First-principles data

PtSnNbSe4S2, nanosheet
functional: SCAN
remark: doubtful
average DOS within approximately ±0.4 eV of the Fermi level: 0.357 states/eV per atom

reidite (ZrSiO4), N_O, N doping level: 6.25%
functional: DFT (r2SCAN)
net spin magnetization integrated over the cell: 1 μB
maximum local spin moment: 0.536 μB